First-principles data

At the r2SCAN+rVV10 level, a cubic ZrB<sub>12</sub> (100)/rhombohedral Sb<sub>2</sub>Te<sub>3</sub> (0001) junction (remark: this method failed a lab check: work of separation) shows a work of separation (WoS) of 0.837 J/m^2.
According to r2SCAN+rVV10, a cubic AlP (110)/NaCl-type NaI (110) junction has a work of separation (WoS) of 0.329 J/m^2, a minimum atom–atom distance between film and substrate of 2.71 Å and an interface dipole barrier of 0.842 eV.
At the r2SCAN+rVV10 level, an orthorhombic GaO<sub>2</sub>H (100)/orthorhombic CaTiO<sub>3</sub> (100) junction shows a work of separation (WoS) of 1.33 J/m^2, a minimum atom–atom distance between film and substrate of 1.68 Å and an interface dipole barrier of 0.995 eV.
At the r2SCAN+rVV10 level, Fm-3m Rb2Te(111) on I-42d CuInSe2(103), fit 2 shows a work of separation (WoS) of 0.450 J/m^2, a minimum atom–atom distance between film and substrate of 2.81 Å and an interface dipole barrier of -2.43 eV.
According to r2SCAN+rVV10, Fm-3m Pb(110) on Fm-3m Cu(110), fit 3 has a work of separation (WoS) of 1.96 J/m^2, a minimum atom–atom distance between film and substrate of 2.76 Å and a work function difference (film minus the substrate) of -0.762 eV.
According to r2SCAN+rVV10, a face-centered cubic Pd (110)/trigonal SrMg<sub>2</sub>As<sub>2</sub> (0001) junction (remark: this method failed a lab check: work of separation) has a work of separation (WoS) of 2.76 J/m^2.
At the r2SCAN+rVV10 level, a monoclinic Y<sub>2</sub>Si<sub>2</sub>O<sub>7</sub> (010)/cubic ZrO<sub>2</sub> (111) junction shows a work of separation (WoS) of 1.03 J/m^2, a minimum atom–atom distance between film and substrate of 2.11 Å and an interface dipole barrier of -1.01 eV.
At the r2SCAN+rVV10 level, an orthorhombic SrSn (010)/rhombohedral Bi<sub>2</sub>Te<sub>3</sub> (0001) junction (remark: this method failed a lab check: work of separation) shows a work of separation (WoS) of 0.719 J/m^2.
According to r2SCAN+rVV10, a B2 ThTe (100)/anti-K2NiF4-type Ca<sub>4</sub>Bi<sub>2</sub>O (001) junction (remark: this method failed a lab check: work of separation) has a work of separation (WoS) of 1.09 J/m^2.
According to r2SCAN+rVV10, Ibam Ti6Ge5(010) on Fd-3m HfMo2(100), fit 2 has a work of separation (WoS) of 3.82 J/m^2, a minimum atom–atom distance between film and substrate of 2.53 Å and a work function difference (film minus the substrate) of 0.260 eV.
At the r2SCAN+rVV10 level, R-3m GeSb2Te4(0001) on C2/m In2Ge2O7(010) shows a work of separation (WoS) of 0.516 J/m^2, a minimum atom–atom distance between film and substrate of 2.89 Å and an interface dipole barrier of -0.778 eV.
At the r2SCAN+rVV10 level, a tetragonal Cu<sub>2</sub>HgSiTe<sub>4</sub> (001)/pyrite-type PtAs<sub>2</sub> (100) junction shows a work of separation (WoS) of 0.943 J/m^2, a minimum atom–atom distance between film and substrate of 2.33 Å and an interface dipole barrier of -1.03 eV.
According to r2SCAN+rVV10, Cmcm ZrSi2(001) on Immm Li2PdO2(001) (remark: this method failed a lab check: work of separation) has a work of separation (WoS) of 0.887 J/m^2.
At the r2SCAN+rVV10 level, an orthorhombic PtGe (101)/hexagonal SrCuAs (11-20) junction (remark: this method failed a lab check: work of separation) shows a work of separation (WoS) of 1.87 J/m^2.
At the r2SCAN+rVV10 level, a rhombohedral B<sub>6</sub>P (10-11)/cubic ZnFe<sub>2</sub>O<sub>4</sub> (110) junction shows a work of separation (WoS) of 2.62 J/m^2, a minimum atom–atom distance between film and substrate of 1.40 Å and an interface dipole barrier of 0.740 eV.
According to r2SCAN+rVV10, Pmc21 AlInN2(010) [wurtzite (10-10)] on R-3 BaSnF6(11-20) has a work of separation (WoS) of 0.744 J/m^2, a minimum atom–atom distance between film and substrate of 2.12 Å and an interface dipole barrier of 0.184 eV.
According to r2SCAN+rVV10, a cuprite Cu<sub>2</sub>O (110)/cubic ZnGa<sub>2</sub>O<sub>4</sub> (110) junction has a work of separation (WoS) of 1.32 J/m^2, a minimum atom–atom distance between film and substrate of 1.82 Å and an interface dipole barrier of -0.288 eV.
According to r2SCAN+rVV10, a wurtzite-derived Mg<sub>2</sub>PN<sub>3</sub> (100)/tetragonal MgF<sub>2</sub> (101) junction has a work of separation (WoS) of 1.68 J/m^2, a minimum atom–atom distance between film and substrate of 1.92 Å and an interface dipole barrier of -1.82 eV.
According to r2SCAN+rVV10, a cubic Si (111)/rhombohedral Bi<sub>2</sub>Te<sub>2</sub>Se (0001) junction has a work of separation (WoS) of 0.768 J/m^2, a minimum atom–atom distance between film and substrate of 2.74 Å and an interface dipole barrier of 0.239 eV.
According to r2SCAN+rVV10, a hexagonal BN (0001)/cubic BaTe (100) junction has a work of separation (WoS) of 0.307 J/m^2, a minimum atom–atom distance between film and substrate of 3.68 Å and an interface dipole barrier of -0.405 eV.
According to r2SCAN+rVV10, a rhombohedral MgB<sub>9</sub>N (0001)/cubic Ge (100) junction has a work of separation (WoS) of 1.94 J/m^2, a minimum atom–atom distance between film and substrate of 2.01 Å and an interface dipole barrier of -0.149 eV.
According to r2SCAN+rVV10, W (110) on top of Ti-terminated Ti<sub>2</sub>SnC (0001) has an interfacial cleavage energy of 5.08 J/m^2, a W<sub>adh</sub> (upper limit 2 × metal surface energy) of 5.08 J/m^2, an equilibrium wetting angle θ<sub>eq</sub> of 72.7 degrees and a metal–substrate distance of 2.39 Å.
According to r2SCAN+rVV10, an orthorhombic Ti<sub>9</sub>Se<sub>2</sub> (010)/cubic TiN (100) junction has a work of separation (WoS) of 1.97 J/m^2, a minimum atom–atom distance between film and substrate of 2.10 Å and a work function difference (film minus the substrate) of 1.14 eV.
At the r2SCAN+rVV10 level, a cubic ZnSe<sub>2</sub> (100)/wurtzite-stannite Cu<sub>2</sub>MgSiS<sub>4</sub> (110) junction shows a work of separation (WoS) of 0.370 J/m^2, a minimum atom–atom distance between film and substrate of 2.62 Å and an interface dipole barrier of -0.496 eV.